Computed values

## the reaction MoO2(acac)2(g) + 4 NH3(g) → Mo(s) + 4 HCN(g) + 6 CO(g) + 11 H2(g), acac: acetylacetonate
rev-vdW-DF2 results
remark: this method missed its lab check, putting depositions too far uphill
electronic reaction energy: 19.08 eV
reaction free energy with each gas at 1 bar (200 °C): 5.61 eV
reaction free energy with each gas at 1 bar (300 °C): 3.40 eV
reaction free energy with each gas at 1 bar (400 °C): 1.16 eV